Calculated properties

Calculations on a hafnium dopant on an yttrium site in tetragonal YCuAsP (P4/nmm, no. 129) (1 in 8) with r2SCAN yield an energy of substitution of 1.22 eV.
With PBE, we obtain for δ-tungsten mononitride (11-20) (P-6m2, no. 187) (8.5 Å film) a work function of 4.21 eV. Experiment gives WN (phase not stated) a work function of 5 eV (capacitor top electrode material).
Calculations on a freestanding sheet of rhombohedral Ga2TeSe (R3m, no. 160) (3 layers) with PBEsol+D3 (remark: doubtful) yield a conduction band minimum below the vacuum level of 3.86 eV.
With HSE06@PBE, we obtain for the (010) surface of GeSiO4 (Cmmm) (15.3 Å film) a conduction band minimum below the vacuum level of 5.01 eV.
With PET-MAD-S 1.6+D3(BJ) (machine-learned potential), we obtain for a neutral Te vacancy (site 4 of 6) in a sheet of Bi3SbTe6 (20-atom cell, from the pure elements) a formation energy E_f of 2.09 eV.
Calculations on tetragonal CaFe2P2 (I4/mmm, no. 139) with r2SCAN yield a density of states N(E) averaged over approximately EF ± 0.2 eV of 0.388 states/eV per atom.
With LDA, we obtain for the neutral nitrogen vacancy (next to 1 Ge and 2 Zr) in rhombohedral Zr3Ge3N8 (R3, no. 146) (28-atom cell) a total magnetization of the cell of 0.991 Bohr magnetons and a max. atomic spin moment ms of 0.400 Bohr magnetons.
With HSEsol, we obtain for neutral copper at an interstitial site in monoclinic chromium(II,III) fluoride (C2/c, no. 15) (28-atom cell) a calculated widest band gap in the vicinity of the Fermi level of 1.820 eV, a calculated gap between the highest occupied and lowest unoccupied levels of 0.256 eV, a total magnetization of the cell of 29 Bohr magnetons and a max. atomic spin moment ms of 3.088 Bohr magnetons.
With PBE+D3, we obtain for a neutral Li interstitial in CdZnIn4O8 (F-43m) (28-atom cell, from the pure elements) (remark: doubtful: it includes the strain energy of another functional's geometry) a formation energy E_f of -0.47 eV.
Calculations on tetragonal MoGeSi (I4mm, no. 107) with PBE yield a K0 of 181 GPa.
Calculations on orthorhombic Al3AsSb2 (0 1 0) (Imm2, no. 44) (12.7 Å film) with PBEsol yield a conduction band minimum below the vacuum level of 4.34 eV.
Calculations on monoclinic InAl4GaN6 (Cm, no. 8) with optB86b-vdW (remark: doubtful: it includes the strain energy of another functional's geometry) yield an energy of mixing ΔE_mix (reference states: InGa5N6 and InAl5N6, both in space group Cm) of -5.412 meV/atom.
With MACE-MPA-0+D3(BJ) (machine-learned potential), we obtain for ScAlTaNbO8 (Cm) a K0 of 167 GPa.
With PBE, we obtain for YSc2N3 (Immm) an atomic volume of 12.6 Å3/atom.
With PBEsol, we obtain for orthorhombic Ga3AlAs4 (Amm2, no. 38) a calculated widest band gap in the vicinity of the Fermi level of 0.624 eV and a calculated gap between the highest occupied and lowest unoccupied levels of 0.624 eV. In the lab, Ga0.75Al0.25As (alloy, F-43m) shows a band gap of 1.81 eV (film, 300 K, direct, reflectivity).
Calculations on tetragonal TaTiRu2 (1 1 0) (P4/mmm, no. 123) (4.4 Å film) with PBEsol yield a density of states N(E) averaged over approximately EF ± 0.2 eV of 0.793 states/eV per atom.
Calculations on rhombohedral ScAlCl6 (R-3, no. 148) with PET-OMat-S (machine-learned potential) yield an atomic volume of 23.3 Å3/atom.
Calculations on the neutral oxygen vacancy (next to 1 Ti) in tetragonal PZT 50/50 (I4mm, no. 107) (30-atom cell, from the pure elements) with LDA (remark: doubtful: it includes the strain energy of another functional's geometry) yield a formation energy E_f of 5.60 eV.
Calculations on a sheet of HfSSe with r2SCAN yield a calculated widest band gap in the vicinity of the Fermi level of 1.165 eV and a calculated gap between the highest occupied and lowest unoccupied levels of 1.165 eV.
Calculations on a (0001) film of Pb (about 15 Å thick, with Cd for the outermost Pb) with PBE yield a density of states N(E) averaged over approximately EF ± 0.2 eV of 0.658 states/eV per atom.
With WC, we obtain for hexagonal Ti2PBr (P-6m2, no. 187) (under +2% of biaxial strain in the (0001) plane (on the ordered crystal's own axes)) a density of states N(E) averaged over approximately EF ± 0.4 eV of 0.882 states/eV per atom.
With PBE+D3, we obtain for a lithium dopant on a cadmium site in monoclinic MgCdCl4 (C2/m, no. 12) (1 in 6) (remark: doubtful) a total magnetization of the cell of 0.002 Bohr magnetons and a max. atomic spin moment ms of 0.001 Bohr magnetons.
With PBE, we obtain for a neutral Al interstitial in hcp Al (P63/mmc) (48-atom cell, from the pure elements) (remark: doubtful: it includes the strain energy of another functional's geometry) a formation energy E_f of 2.68 eV.
With LDA, we obtain for Ni2MnGa (I4/mmm) a total magnetic moment per atom of 1.02 μB/atom. Experiment gives Ni2MnGa (Fm-3m) a saturation moment per atom of 1.04 μB.
Calculations on orthorhombic HgZn2SeTe2 (1 0 0) (Imm2, no. 44) (8.6 Å film) with PBEsol yield a conduction band minimum below the vacuum level of 4.08 eV.
Calculations on a tin dopant on a zirconium site in tetragonal zirconium silicon sulfide (P4/nmm, no. 129) (under -2.4% of biaxial strain in the (001) plane, 1 in 8) with PBEsol yield an energy of substitution of 5.14 eV.
With MACE-MPA-0 (machine-learned potential), we obtain for the (110) surface of NiCuAl2 (P4/mmm) (8.2 Å film) a surface formation energy of 1.23 J/m^2.
Calculations on face-centered cubic silver (1 1 1) (7.2 Å film) with PET-OMAD-S (machine-learned potential) yield a surface formation energy of 1.01 J/m^2. Experimentally, Ag (Fm-3m) has a mean surface energy of 1.14 J/m² (crystal-vapour).
Calculations on orthorhombic TaNb3Ru4 (0 1 0) (Cmmm, no. 65) (12.0 Å film) with RPBE yield a density of states N(E) averaged over approximately EF ± 0.2 eV of 0.897 states/eV per atom.
With PBE, we obtain for the neutral gallium vacancy in trigonal Cu2ScGaO4 (P-3m1, no. 164) (32-atom cell) a total magnetization of the cell of 3 Bohr magnetons and a max. atomic spin moment ms of 0.219 Bohr magnetons.
Calculations on γ-titanium aluminide (1 1 0) (P4/mmm, no. 123) (10.0 Å film) with PBEsol yield a density of states N(E) averaged over approximately EF ± 0.2 eV of 0.865 states/eV per atom.
With PBEsol, we obtain for an iodine dopant on a selenium site (next to 2 Sn and 1 Ti) in a sheet of ZrTiSnSe6 (8.33% I) a density of states N(E) averaged over approximately EF ± 0.4 eV of 0.244 states/eV per atom.